Computed values

A (11$\bar{2}$0)-oriented surface of C$_2$InSbV$_4$ (No. 187) (thickness t = 4.6 Å) was studied in HISS (remark: doubtful: it includes the strain energy of another functional's geometry), where its surface energy γ equals 1.89 J/m².

Within MACE-MPA-0 (machine-learned potential), a (110)-oriented surface of CuY$_3$ (No. 123) (thickness t = 4.9 Å) is found to have a surface energy γ of 0.81 J/m².